Simulation summary

| Crystal | Space group | Theory | Remark | Magnetic moment [Bohr magnetons per atom] |
|---|---|---|---|---|
| Y2NS | R-3m | r2SCAN | - | 0.00 |
| Y15CrAu16 | Fm-3m | r2SCAN | the magnetic order is undecided | 0.12 |